Within r²SCAN, InGa3Al2P6 (C222) is found to have a calculated density of 3.681 g/cm3, a ⟨d_NN⟩ of 2.381 Å, a cell length a of 5.545 Å, a lattice constant b of 16.59 Å, a c-axis length of 5.531 Å and an average of the 4 shortest interatomic distances from the P site of 2.398 Å. AlGa5Te6 (Cm) was studied in r²SCAN+D3(BJ), where its calculated density equals 5.156 g/cm3, its ⟨d_NN⟩ equals 2.547 Å, its cell length a equals 17.64 Å, its lattice constant b equals 4.088 Å, its c-axis length equals 10.55 Å and its β angle of the conventional unit cell equals 105.0 °. Mo2Co5Pt (Amm2) was studied in r²SCAN, where its calculated density equals 11.64 g/cm3, its ⟨d_NN⟩ equals 2.504 Å, its cell length a equals 4.196 Å, its lattice constant b equals 5.234 Å, its c-axis length equals 8.859 Å and its mean nearest-neighbour (NN) distance of cobalt for a coordination number of 12 equals 2.577 Å. InB2As2Sb (Imm2) was studied in r²SCAN, where its calculated density equals 6.010 g/cm3, its ⟨d_NN⟩ equals 2.223 Å, its cell length a equals 3.400 Å, its lattice constant b equals 12.21 Å, its c-axis length equals 5.432 Å and its average of the 4 shortest interatomic distances from the In site equals 2.792 Å. YAu2In2 (I4/mmm) was studied in r²SCAN, where its calculated density equals 10.43 g/cm3, its ⟨d_NN⟩ equals 2.839 Å, its cell length a equals 4.210 Å, its c-axis length equals 12.80 Å and its average of the 16 shortest interatomic distances from the Y site equals 3.544 Å. Within r²SCAN+rVV10, Sn2WMoSe8 (P3m1) is found to have a calculated density of 6.909 g/cm3, a ⟨d_NN⟩ of 2.634 Å, a cell length a of 3.525 Å, a c-axis length of 25.66 Å and an average of the 3 shortest interatomic distances from the Se site of 2.635 Å. Within r²SCAN, YTiInAl (P4mm) (remark: not the ground state) is found to have a calculated density of 5.405 g/cm3, a ⟨d_NN⟩ of 2.916 Å, a cell length a of 3.538 Å, a c-axis length of 6.838 Å and an average of the 8 shortest interatomic distances from the Ti site of 2.887 Å. Within r²SCAN, Sr6Mg3ZnCu2 (Cmmm) is found to have a calculated density of 3.447 g/cm3, a ⟨d_NN⟩ of 3.367 Å, a cell length a of 5.487 Å, a lattice constant b of 16.45 Å, a c-axis length of 8.446 Å and a mean nearest-neighbour (NN) distance of zinc for a coordination number of 8 of 3.318 Å. Within PBEsol, CsNbO3 (R3m) is found to have a calculated density of 6.143 g/cm3, a ⟨d_NN⟩ of 2.069 Å, a cell length a of 5.926 Å, a c-axis length of 7.301 Å and an average of the 12 shortest interatomic distances from the Cs site of 2.974 Å. PdAu3 (I4/mmm) was studied in r²SCAN, where its calculated density equals 17.21 g/cm3, its ⟨d_NN⟩ equals 2.858 Å, its cell length a equals 4.121 Å, its c-axis length equals 7.925 Å and its average of the 12 shortest interatomic distances from the Au site equals 2.877 Å. Within r²SCAN, MgZn2Se3 (Cmc21) is found to have a calculated density of 4.535 g/cm3, a ⟨d_NN⟩ of 2.476 Å, a cell length a of 12.23 Å, a lattice constant b of 7.058 Å, a c-axis length of 6.652 Å and an average of the 4 shortest interatomic distances from the Se site of 2.496 Å.